Computed values

the reaction cyclo[C(CC)CCC(CH3)(O)CHCH]* → CH3C(O)CHCHC(CC)CC* on Ru(10-11) by rev-vdW-DF2 => d_TS(C–C) of the breaking bond 2.05 Å, transition-state imaginary-mode wavenumber with immobile slab atoms, sign dropped 267 cm-1, q_ads(TS), net Bader charge -1.90 e, change in forward activation energy on including zero-point energy -0.04 eV